Calculations on monoclinic NaTi2Cl6 in C2/m with r2SCAN+U (remark: the magnetic order is undecided) yield a net magnetic moment of 0.33 μB per atom. With BEEF-vdW, we obtain for cubic Ca3Pd12Ag in Im-3m a net magnetic moment of 0.00 μB per atom. With r2SCAN+rVV10, we obtain for orthorhombic LiP3 in I212121 a net magnetic moment of 0.00 μB per atom. With PBEsol, we obtain for cubic ThMo2 in Fd-3m a net magnetic moment of 0.00 μB per atom. Calculations on hexagonal BaSc6Se9 in P-62m with r2SCAN yield a net magnetic moment of 0.00 μB per atom. Calculations on SrTbIr4 in R-3m with r2SCAN (remark: 4f moments left out) yield a net magnetic moment of 0.06 μB per atom. Calculations on Sc2Nb2AlC2Br in P63/mmc with r2SCAN yield a net magnetic moment of 0.00 μB per atom. Calculations on NdAsSe in P21/m with r2SCAN+rVV10 (remark: 4f moments left out) yield a net magnetic moment of 0.00 μB per atom. Calculations on hexagonal NaNbTe2 in P63/mmc with r2SCAN yield a net magnetic moment of 0.00 μB per atom. Calculations on cubic BiSb3O6 in P4332 with r2SCAN+rVV10 yield a net magnetic moment of 0.00 μB per atom. With r2SCAN+rVV10, we obtain for orthorhombic CsC4 in Pmma a net magnetic moment of 0.00 μB per atom. Calculations on trigonal TiSeS in P-3m1 with r2SCAN+rVV10 yield a net magnetic moment of 0.00 μB per atom. With r2SCAN, we obtain for tetragonal Pd4Ag5 in I4/mmm a net magnetic moment of 0.00 μB per atom. Calculations on hexagonal Mg2Co3Ge in P63/mmc with r2SCAN yield a net magnetic moment of 0.00 μB per atom. Calculations on cubic Na3SF in Im-3 with r2SCAN yield a net magnetic moment of 0.00 μB per atom. With r2SCAN, we obtain for rhombohedral Nb3Fe3Si2 in R-3m a net magnetic moment of 0.00 μB per atom.